DFT results

At the HSE06 level, tetragonal Ru4VSc3 [#123] (remark: doubtful: it includes the strain energy of another functional's geometry) shows a formation energy of -0.69 eV atom⁻¹. At the r2SCAN level, cubic Ru4Cr3V [#229] shows a formation energy of 0.03 eV atom⁻¹.